First-principles data

Calculations on NaTlIn2Cl4 (space group P2/m) with vdW-DF2 yield a m$_e$* of 0.57 m_e.
Calculations on diindium pentatelluride (space group I4/m) with r2SCAN (remark: doubtful) yield a m$_e$* of 0.32 m_e.
With LDA, we obtain for BeSiSb$_2$ (space group I$\bar{4}$2d) a m$_e$* of 0.29 m_e.
Calculations on NaNbTe2 (space group P-6m2) with r2SCAN yield a m$_e$* of 0.52 m_e.
Calculations on Li$_2$MgHgF$_6$ (space group R3) with r2SCAN yield a m$_e$* of 0.64 m_e.
With PBEsol, we obtain for RbLaO$_2$ (space group R3m) a m$_e$* of 0.48 m_e.
Calculations on Sc2O2Se (space group P-3m1) with GAM yield a m$_e$* of 0.85 m_e.
With LDA, we obtain for PbCd4Se5 (space group Imm2) a m$_e$* of 0.54 m_e.
Calculations on Ga$_4$SnAs$_2$Se (space group I$\bar{4}$2m) with r2SCAN yield a m$_e$* of 0.04 m_e.
With BEEF-vdW, we obtain for Pb$_2$Sb$_2$O$_4$BrCl (space group Amm2) a m$_e$* of 0.34 m_e.
Calculations on NaCdP (space group F$\bar{4}$3m) with r2SCAN yield a m$_e$* of 0.05 m_e.
With WC, we obtain for ZnCd$_3$In$_2$P$_2$N$_8$ (space group P1) a m$_e$* of 0.21 m_e.
With PBEsol, we obtain for Na2LaScSeS3 (space group Pm) (remark: doubtful) a m$_e$* of 0.66 m_e.
With GLLB-SC, we obtain for Hf2N2Se (space group Immm) (remark: doubtful) a m$_e$* of 0.52 m_e.
Calculations on bismuth niobate (space group C2/c) with MS1 yield a m$_e$* of 1.15 m_e.
With r2SCAN, we obtain for Ba$_3$GeO$_5$ (space group P$\bar{4}$3m) a m$_e$* of 0.41 m_e.
With r2SCAN+rVV10, we obtain for MgPb$_3$Sn$_2$Te$_6$ (space group C2/m) a m$_e$* of 0.20 m_e.
With LDA, we obtain for K$_2$GaScO$_4$ (space group P2/m) a m$_e$* of 0.38 m_e.
Calculations on HfWO$_5$ (space group Amm2) with HSE06 (remark: doubtful) yield a m$_e$* of 0.31 m_e.
With r2SCAN, we obtain for LaTlOSe2 (space group Aem2) a m$_e$* of 1.20 m_e.
With r2SCAN, we obtain for InAl2NP2 (space group Imm2) a m$_e$* of 0.19 m_e.
Calculations on Pb$_2$ZnSSe$_2$ (space group Imm2) with HLE16 yield a m$_e$* of 0.35 m_e.
Calculations on ScIn$_3$Te$_6$ (space group R3) with TASK yield a m$_e$* of 0.26 m_e.
Calculations on Sr2ZnO2Cl2 (space group I4/mmm) with r2SCAN+rVV10 yield a m$_e$* of 0.40 m_e.